Calculated properties

Formula & Space group & Functional & Remark & Enthalpy of formation [eV/atom] \\
\hline
VSb2 & I4/mcm & HSE06 hybrid DFT & - & -0.15 \\
Ca3GaO & Pm-3m & DFT-LDA & - & -1.58 \\
Mo3PtTa4 & Pmmm & DFT (PBEsol) & - & -0.30 \\
ClO6PtRb & P312 & SevenNet-0 (machine-learned potential) & - & -0.13 \\
Y2IrAgC & P4/mmm & PET-OMat-S (machine-learned potential) & - & -0.58 \\
F6Li2NaZn & I4/m & HSE06 hybrid DFT & - & -2.24 \\
Cs2K2ZnBi2 & R-3m & HSE06 hybrid DFT & - & -0.43 \\
ZrAuGa2 & P4/mmm & PET-OMat-S (machine-learned potential) & - & -0.54 \\
GaIr2Ta & P4/mmm & r2SCAN meta-GGA & - & -0.64 \\
AgNb3Ru4 & I4/mmm & SevenNet-0 (machine-learned potential) & - & -0.12 \\
W3NbC2Si2 & P3m1 & MS0 & - & 0.09 \\
Cu2GaS4Tl & I-4 & DFT (PBEsol) & - & -0.43 \\
GePd2S8Si & P-1 & RPA@r2SCAN & - & -0.48 \\
Al3Ir2Pd & P4/mmm & r2SCAN+SOC & - & -0.97 \\
BaMnOS & P21/m & HSE06 hybrid DFT & - & -2.10 \\
Al5As4In2P3 & R3m & r2SCAN meta-GGA & - & -0.56 \\
Cu2PdTi3 & P4/mmm & r2SCAN-L & doubtful: it includes the strain energy of another functional's geometry & -0.16 \\
Hf3S5Te3Zr & P3m1 & r2SCAN+D3(BJ) & - & -1.54 \\
Cs2HgI & Cmcm & PET-OMat-S (machine-learned potential) & - & -0.94 \\
Cd2Hg2SSe3 & C2 & WC & doubtful: it includes the strain energy of another functional's geometry & -0.39 \\
AuHfNbTi & P4mm & r2SCAN meta-GGA & - & -0.28 \\
MgCd2Zn3O6 & P3m1 & MACE-MPA-0 (machine-learned potential) & - & -1.59 \\
Li2PRb & R-3m & PET-MAD-S 1.6 (machine-learned potential) & - & -0.66 \\
GeK2SeTe & P21/m & BLYP & doubtful: it includes the strain energy of another functional's geometry & -0.83 \\
HgTe2Tl2 & P21/m & DFT (PBEsol) & - & -0.09 \\
AsBa3H3Mg3Sb2 & R3 & r2SCAN+D3(BJ) & doubtful: it includes the strain energy of another functional's geometry & -0.95 \\
C2MoSiTa2 & I4mm & optB86b-vdW & doubtful: it includes the strain energy of another functional's geometry & -0.18 \\
AsFe5 & Cmmm & r2SCAN meta-GGA & doubtful: it relaxed to a cell whose proportions differ from the given one's by over 8% & -0.01 \\
Ta3Ti3CN2 & P3m1 & DFT (PBEsol) & - & -1.05 \\
BiIn2SbTe6 & Pm & r2SCAN+D3(BJ) & - & -0.29 \\
CaO2Sr & Pnma & r2SCAN meta-GGA & - & -2.99 \\
HfHg2Zr & P4mm & r2SCAN meta-GGA & - & -0.08 \\